Computed values

tetragonal intermetallic Ca6AgGa2 [P42/mnm, tetragonal] by DFT (r2SCAN) -> interband ε2 (3 eV) 3.7, interband ε2 (5 eV) 3.9